Simulation summary

We ran RPBE on atomic bromine on the bare Ru(0001) surface (surface coverage 0.99 /nm²) and found that its shortest Br(adsorbate)-Ru(surface) bond length is 2.63 Å.
When HBr adsorbed on bare RuAl(110) (coverage 1.00 per nm², intact) is calculated with r2SCAN+rVV10 (remark: at best metastable, as a reacted form is lower in r2SCAN+rVV10), the shortest Br(adsorbate)-Ru(surface) bond length is 2.63 Å and the largest adsorption-induced change in Br-H bond length is 0.018 Å.